Calculated properties

TiSn3Se8 (P-3m1) by MACE-MPA-0+D3(BJ) (machine-learned potential) -> lowest zone-center optical phonon frequency (negative if imaginary) 14.07 cm^-1